First-principles data

bare (111)-oriented platinum surface, Si atom (in C2H6Si; bonded to 2 C, and to 2 Pt of the surface) of the adsorbed product of the step SiMe3* → SiMe2* + Me* (earlier: SiMe3(NMe2) dissociates at its bond to NMe2), coverage 0.94 per nm²
functional: r²SCAN+rVV10
remark: the program warned about the relaxation's electronic state; the product may have lower forms
r(Si-C): 1.88 Å
adsorbate–surface Si–Pt bond length: 2.32 Å
z − z(top heavy atom of the adsorbate-free surface): 2.0 Å

hydroxylated β-Ga2O3(010), with 5.8 terminal OH and 5.8 bridging OH per nm², Si atom (in C3H9Si; bonded to 3 C, and to O of the surface) of reacted SiMe3Cl (split into C3H9Si (on O) and Cl (on Ga)), coverage 0.73 per nm²
functional: r²SCAN+rVV10
remark: other products may be lower
r(Si-C): 1.85 Å
adsorbate–surface Si–O bond length: 1.72 Å
z − z(top heavy atom of the adsorbate-free surface): 1.4 Å